GGA-PBEsol predicts that W_4 cluster on the clean GaN(10-10) surface (no chemical reaction with the support) (remark: the same calculation in r2SCAN+rVV10 missed its lab check; rests on an intact structure that is metastable against reacting with the surface; the flat form isn't level) has an energy of the heaped or upright form less the flat-lying form of 0.53 eV.
r²SCAN+rVV10 predicts that Ti_4 cluster on the clean TaC(100) surface (no chemical reaction with the support) (remark: this method missed its lab check; its magnetic state differs between methods) has an energy of the heaped or upright form less the flat-lying form of 2.73 eV.
GGA-PBEsol predicts that Au_4/CH3–Si(111) (one CH3 on each top-layer Si atom) (no chemical reaction with the support) (remark: the same calculation in r2SCAN+rVV10 missed its lab check; may include a change of the surface itself; the flat form may be barely stable, or a saddle) has an energy of the heaped or upright form less the flat-lying form of -0.67 eV.
RPBE gives a 4-atom molybdenum nucleus on clean WC(0001) (W-terminated) (no chemical reaction with the support) (remark: the same calculation in r2SCAN+rVV10 missed its lab check) an energy of the heaped or upright form less the flat-lying form of 1.52 eV.